Computed values

Formula & Space group & Case & Method & Remark & Result & experiment \\
\hline
CH2C(CH)NCH adsorbed on Si-terminated CoSi2(111) & - & - & rev-vdW-DF2 & - & shortest bond from adsorbate C to surface Si 1.86 Å; shortest bond from adsorbate C to surface Co 2.11 Å; C-H bond length within the adsorbate 1.10 Å; longest C-N bond length within the adsorbate 1.39 Å; longest C-C bond length within the adsorbate 1.49 Å & - \\
interstitial H in amorphous In-Ga-Zn oxide (In:Ga:Zn = 2:3:1) & - & mean over O sites bonded to 1 In + 2 Ga + 1 Zn & r2SCAN & a learned potential made the glass; not checked against measurements & energy relative to the average O site (charge +1) 0.17 eV & - \\
reaction 2 Al(CH3)3(g) + 5 MoO2I2(g) → Mo(s) + 4 MoOI2(g) + 2 AlI(g) + 6 CO(g) + 9 H2(g) & - & - & r2SCAN+rVV10//rev-vdW-DF2 & this method missed its lab check, putting depositions too far uphill & electronic reaction energy 21.03 eV; reaction free energy with each gas at 1 bar (200 °C) 10.16 eV; reaction free energy with each gas at 1 bar (300 °C) 8.29 eV; reaction free energy with each gas at 1 bar (400 °C) 6.40 eV & - \\
pentatitanium trisilicide (Ti$_5$Si$_3$) & P6$_3$/mcm & (0001) face, outer planes as cut: Ti3Si3/Ti2/Ti3Si3/Ti2 at depths of 0.0/1.3/2.6/3.8 Å & optB88-vdW//rev-vdW-DF2 & not checked against measurements & work function 4.55 eV & Ti5Si3 (P63/mcm): work function = 3.71 eV \\